Calculated properties

compound, system, method, remark, result
(20-21)[1-210] symmetric tilt grain boundary in AlB2-type TiB2, -, r2SCAN meta-GGA, not checked against measurements, GB energy 2.424 J/m2; interfacial excess volume per unit area 0.07 Å
isolated neutral S–Ti atom pair, in the lowest electronic state located, scalar-relativistic r2SCAN, -, excitation energy from the lowest to the next electron configuration found at 0.2 Å 0.65 eV; excitation energy from the lowest to the next electron configuration found at 0.25 Å 0.74 eV; excitation energy from the lowest to the next electron configuration found at 0.3 Å 0.79 eV; excitation energy from the lowest to the next electron configuration found at 0.35 Å 0.02 eV; excitation energy from the lowest to the next electron configuration found at 0.4 Å 0.56 eV; excitation energy from the lowest to the next electron configuration found at 0.45 Å 0.75 eV
α-quartz SiO₂(0001) with a geminal silanol density of 9.7 × 10^14 OH/cm², "etch step (*O)2SiF(OH) + HCl(g) → (*O)SiClF(OH) + *OH (HCl breaking the Si-O back bond), lateral cell area of 1.44 nm²", rev-vdW-DF2//r2SCAN+rVV10, r2SCAN+rVV10 missed its lab check on barriers; a higher saddle may lie on the way; the saddle covers only part of the step, "activation energy Ea, referenced to the adsorbed state 1.70 eV; transition state energy with respect to the separated reactants 1.43 eV; transition-state energy relative to the final state, ETS − EFS 0.62 eV; overall energy barrier (largest energy rise from any state to any later state) 1.70 eV"
TiI4 adsorbed on bare Mo(110), "coverage 0.89 per nm², intact", r2SCAN+rVV10, "partly dissociated, with a bond stretched by over 18%; at best metastable, as a reacted form is lower in r2SCAN+rVV10", sum of the net atomic Bader charges over the adsorbate -0.94 e; work function change upon adsorption -0.80 eV
a-InGaZnO (In:Ga:Zn = 1:3:2) with one O atom replaced by N, "O position, pre-defect bond distances (Å): 1.85 (Ga), 2.06 (In), 2.12 (In), 2.47 (Zn)", DD-PBE0, "a learned potential made the glass; not checked against measurements, and a related check on crystals missed; a single hole may be bound too weakly; one site in one model", (+1/0) donor level below the conduction band 2.29 eV; (0/−1) acceptor level below the conduction band 1.47 eV; (+1/0) donor level above the valence band 1.78 eV; (0/−1) acceptor level above the valence band 2.61 eV
"fluorinated monoclinic ZrO2(-111), with 18.0 F per nm²", "etch step HCl(g) → Cl (on 1 Zr) + H (on 1 O) (HCl splitting its H-Cl bond, starting over Zr and O), periodic slab with a lateral area of 1.33 nm²", HSE06-D3(BJ)//r2SCAN+rVV10, "the surface is metastable, as it has a lower form", "theoretical Eg of the thin slab before reaction, surface states included 5.85 eV; slab HOMO energy vs. vacuum before the reaction step -10.5 eV; E_LUMO − E_vac of the slab before reaction -4.65 eV; theoretical thin-slab band gap including surface states with the products adsorbed 4.73 eV"
"(Mg, Si)-codoped w-AlN with Mg on 8.33% and Si on 8.33% of cation sites", "no applied stress, one SQS realization with cell contents Al₄₀Mg₄Si₄N₄₈", r2SCAN+rVV10, -, c-axis longitudinal speed of sound under open-circuit conditions 10.94 km/s
AlH₃ on Ru(0001), -, detailed balance with unit sticking on optB88-vdW//rev-vdW-DF2, the same calculation in rev-vdW-DF2 missed its lab check on binding energies, log10(k_des/s⁻¹) at 200 °C -20.5; log10(k_des/s⁻¹) at 300 °C -14.2; log10(k_des/s⁻¹) at 400 °C -9.7
gas-phase dissociative ionization e⁻ + TiCl(NMe2)2 → Ti(NMe2)2 + Cl⁺ + 2 e⁻, -, B2GP-PLYP-D3(BJ)//ωB97X-D3(BJ), not checked against measurements, reaction threshold energy from thermochemistry at 0 K 18.06 eV
gas-phase dissociative ionization e⁻ + Si(vinyl) → Si + C2H3⁺ + 2 e⁻, -, r2SCAN-D4//ωB97X-D3(BJ), not checked against measurements, reaction threshold energy from thermochemistry at 0 K 12.12 eV
baddeleyite-type hafnium(IV) oxide, "magnesium replacing hafnium paired with an oxygen monovacancy (Mg_Hf–V_O), charge +1, spin 1/2, on the O site with 3 Hf at a mean 2.08 Å, about C1 symmetry, nucleus: O with 2 Hf at 2.00 to 2.10 Å and 1 Mg at 2.11 Å, 2.57 Å from the atom with the most spin", r2SCAN on HSE06 geometries, this charge is never the stable one; in a test radical the isotropic part was over 25% off the all-electron value, isotropic hyperfine parameter a for ¹⁷O -24.1 MHz; ¹⁷O dipolar hyperfine coupling T (A∥ = a_iso + 2T) -17.6 MHz
a-InZnO (In:Zn = 1:1), "In atom (bonded to 6 O; 2.89 Å from the defect) at interstitial H (charge -1; as a hydroxyl; nearest metals In at 2.6 Å, In at 2.6 Å, Zn at 2.7 Å, In at 2.7 Å and In at 2.9 Å)", HSE06 on r2SCAN geometries, "such values missed their lab check, which had only other elements; a learned potential made the glass; it may ionize in a larger cell; metals trap two of the electrons, and in HSE06 such forms are almost never as stable as charge +1; the sign means little, as η is near 1", ¹¹⁵In quadrupolar coupling constant C_Q 145 MHz
ZnF₂(110) surface, "reaction Zn* + F* + Hacac(g) → Zn(acac)* + HF(g) at a top Zn atom (originally bonded to 5 F), lateral cell area of 1.65 nm²", ωB97M-V//r2SCAN+rVV10, not checked against measurements, reaction energy ΔE for taking up the ligand -0.49 eV
otherwise bromine-terminated Si(001) 2x1 surface, "reaction BH3(g) → BH2* + H* (dissociative adsorption) at the two atoms of one dimer (bare Si and bare Si), 2.36 nm² slab cell", HSE06-D3(BJ)//r2SCAN+rVV10 with a CCSD(T) cluster correction, not checked against measurements, product energy referenced to the separated reactants -2.14 eV
"OH/NH-covered β-Si₃N₄(0001), with 6.0 OH nm⁻² and 6.0 NH nm⁻²", "reaction Mo(cht)(CO)3 → Mo(cht)(CO)2* + CO (Mo(cht)(CO)3 = tricarbonyl(cycloheptatriene)molybdenum), lateral cell area: 1.50 nm²", r2SCAN+rVV10, the slab has a lower form, final-state (FS) bond length of the new Mo–O bond 2.28 Å
H-covered 4H-SiC(000-1), "reaction Al(CH3)3(g) + H* → Al(CH3)2* + CH4(g) (exchange with a surface group; the two bonds swap partners) at a surface C atom, 0.98 nm² cell", transition-state theory on HSE06-D3(BJ)//r2SCAN+rVV10 with a CCSD(T) cluster correction, not checked against measurements, "log10 reaction rate (s⁻¹ per free site, from the gas, 1 Torr, 1100 °C) -4.2; log10 reaction rate (s⁻¹ per free site, from the gas, 1 Torr, 1350 °C) -3.5; log10 reaction rate (s⁻¹ per free site, from the gas, 1 Torr, 1600 °C) -3.0; log10 of the first-order rate constant in s⁻¹ for barrier crossing from the adsorbed state at 1100 °C 5.3; log10 of the first-order rate constant in s⁻¹ for barrier crossing from the adsorbed state at 1350 °C 6.1; log10 of the first-order rate constant in s⁻¹ for barrier crossing from the adsorbed state at 1600 °C 6.7"